Calculated properties

monoclinic Nb6C5, (001) in-plane biaxial strain of +2.4% by SevenNet-l3i5 (machine-learned potential) -> energy relative to the unstrained cell 15.34 meV/atom, mean in-plane stress, positive in tension 8.126 GPa
ordered Mg0.5Cd0.25Zn0.25O (P4/mmm), at p = 6 GPa by DFT-PBEsol (remark: doubtful: the gap is so narrow that the bands may be inverted) -> electron effective mass 0.22 m_e